First-principles data

ordered In₀.₂Ga₀.₆Al₀.₂Sb in Imm2, no. 44, +2.4% biaxial strain in the (001) plane; DFT-PBE; V/N: 32.1 Å³ per atom
In2Ga3AlAs6 in Cm; DFT-PBEsol; theoretical band gap E_g: 0.15 eV
LaBiAl₂O₆ (lanthanum bismuth aluminum oxide) in I4̄2m, no. 121, -0.5% uniaxial strain along [001]; LAK (remark: doubtful); directionally averaged hole effective mass (harmonic mean): 1.409 m0
VSnS4 in P2/m; PBE+D3(BJ); lattice parameter a: 5.420 Å; lattice constant b: 3.444 Å; cell length c: 6.273 Å; volumetric mass density: 4.225 g/cm3; mean distance to the closest neighbouring atom: 2.407 Å; interaxial angle β in the conventional cell: 90.80 deg
titanium monosilicide (TiSi) in Cmmm, no. 65; DFT-PBE (remark: without LO-TO splitting); ω_max(Γ): 364 cm-1
Sr₃ZnFe₂O₆ (strontium zinc iron oxide) in P4/mmm, no. 123; PET-OMat-S (machine-learned potential) (remark: without LO-TO splitting); ω_max(Γ): 474 cm-1
InAlO₃ (indium aluminum oxide) in Imma, no. 74, +2% biaxial strain in the (010) plane; GW (G0W0@PBEsol); theoretical band gap E_g: 2.81 eV
titanium orthosilicate (TiSiO₄) in Cmmm, no. 65, -2.25% uniaxial strain along [100]; GW (G0W0@PBE); theoretical band gap E_g: 2.74 eV
WRu₃O₈ (tungsten ruthenium oxide) in Pmmm, no. 47; PET-MAD-S 1.6 (machine-learned potential) (remark: without LO-TO splitting); ω_max(Γ): 722 cm-1
sodium iodide (NaI) in Fm3̄m, no. 225; r2SCAN+D4; ΔH_f: -1.66 eV atom⁻¹ [observed: formation enthalpy -287.8 kJ/mol (298 K)]
willemite-II silicon nitride in I4̄3d, no. 220, +1.5% uniaxial strain along [111]; GLLB-SC (remark: doubtful: the k-points may have missed a band edge, or a crossing of bands); electron effective mass m*: 0.78 m0 [observed: Si3N4 (amorphous): electron mass 0.5 m_e (film, approximate value)]
ordered CuAl₀.₅Ga₀.₅S₂ in I4̄, no. 82; DFT-PBE; electron effective mass m*: 0.18 m0
Ta-W-Co compound TaWCo₆ in P6̄m2, no. 187, spins ferromagnetic; MS2 (remark: doubtful); V/N: 11.4 Å³ per atom
Ti3Co3GeSi2 in P-6; TPSS (remark: doubtful: it includes the strain energy of another functional's geometry); ΔH_f: -0.76 eV atom⁻¹
ordered Rb₀.₅Li₀.₅TaO₃ in Pmm2, no. 25; DFT-PBEsol; V/N: 12.7 Å³ per atom
zinc blende aluminum arsenide, +1.6% biaxial strain in the (110) plane, other dimensions held; DFT-PBEsol (remark: doubtful); electron effective mass m*: 0.32 m0 [observed: unstrained AlAs (F-43m): electron mass 0.71 m_e (density-of-states, X minimum)]
Al₃AsSb₂ in P3m1, no. 156, -1.5% uniaxial strain along [11-20]; DFT-PBE; average lateral strain: 0.347 %
Ga₂AlAs₃ (gallium aluminum arsenide) in Imm2, no. 44, +0.8% biaxial strain in the (001) plane; CHGNet 0.3.0 (machine-learned potential); V/N: 23.7 Å³ per atom
ReMoO₆ (rhenium molybdenum oxide) in P4/mmm, no. 123; DFT-PBEsol; lattice parameter a: 3.776 Å; cell length c: 7.562 Å; volumetric mass density: 5.825 g/cm3; mean distance to the closest neighbouring atom: 1.879 Å; shortest bond length from Mo to its first coordination sphere: 1.888 Å; longest Mo bond length in the first coordination shell: 1.917 Å
ScIn₃O₆ (scandium indium oxide) in R3, no. 146, -2% uniaxial strain along [0001]; DFT-PBEsol; strain-induced change in total energy: 2.603 meV atom⁻¹; σ_uniaxial (tensile > 0): -3.091 GPa
ordered Ga₀.₅Al₀.₅P in P3m1, no. 156, P3m1 order with 38% unlike pairs; DFT-PBE; V/N: 20.9 Å³ per atom
ordered AlP₀.₅Sb₀.₅ in R3m, no. 160, -1% biaxial strain in the (10-10) plane; LDA (VWN); theoretical band gap E_g: 0.26 eV
YScB2O6 in R-3, +2% biaxial strain in the (0001) plane; DFT (LDA); theoretical band gap E_g: 4.49 eV
NbSiC2 in P3m1; MS2 (remark: doubtful: it includes the strain energy of another functional's geometry); ΔH_f: 0.03 eV atom⁻¹